Computed values

formula	symmetry	method	elastic constant C44 [GPa]	Poisson's ratio (Hill average)	longitudinal speed of sound in a polycrystal [km/s]	transverse speed of sound in a polycrystal [km/s]	elastic Debye temperature [K]
Co9InSn2	P-3m1	MACE-MPA-0 (machine-learned potential)	36.22	0.392	4.952	2.087	298.3
hexagonal Ba6AlSnSb	P-6	PET-OMat-S (machine-learned potential)	13.97	0.285	2.772	1.520	142.4
tetragonal Ti2CoNi	I4/mmm	PET-OMat-S (machine-learned potential)	58.74	0.374	5.458	2.449	345.9
tetragonal Sr2Zn7Al	P-4m2	SevenNet-0 (machine-learned potential)	15.44	0.383	3.427	1.491	182.5